Simulation summary

Calculations on cyclo[C(C(C)(CH₃))CHCHC(CH)CHCH]* + O* → cyclo[C(C(C)(CH₃))CHCHC(C)CHCH]* + OH* on Ru(101̄1) with harmonic transition-state theory on RPBE//rev-vdW-DF2 yield a log₁₀(k1/s⁻¹), forward step, per site with θ = 1 for each adsorbed reactant, T = 200 °C of 0.2, a log₁₀(k1/s⁻¹), forward step, per site with θ = 1 for each adsorbed reactant, T = 300 °C of 2.4, a log₁₀(k1/s⁻¹), forward step, per site with θ = 1 for each adsorbed reactant, T = 400 °C of 4.0 and a log10 of the reverse rate constant in s⁻¹ at 300 °C, per site at unit coverages of 5.4.
With r²SCAN, we obtain for the polar Pca2₁ phase of HfO₂ with 6.25 cat.% Sr and compensating vacancies on 3.12% of O sites (zero external stress, random alloy modelled by one Hf₃₀Sr₂O₆₂ SQS) (remark: not checked against measurements) a bulk modulus (Voigt–Reuss–Hill average) of 197 GPa and a polycrystalline shear modulus in the Hill approximation of 101 GPa.